Calculated properties

crystal	case	functional	remark	NQCC C_Q for Ga-71 [MHz]	EFG tensor asymmetry
InGaZnO<sub>4</sub> with an amorphous structure	Ga atom (bonded to 4 O at 1.83 to 1.94 Å), pristine structure from quench run 5	r2SCAN	such values missed their lab check; a learned potential made the glass	19.2	0.50